Simulation summary

* In₄AlGaN₆ (Pm, no. 6): HSE06 calculated band gap 1.25 eV